Simulation summary

Task: estimate the optB86b-vdW result for Y2Te2Se (No. 166).
Answer: formation energy -1.54 eV/atom

Q: What does r²SCAN give for Co3Ga2Sn (No. 129)?
A: The formation energy is 0.10 eV/atom.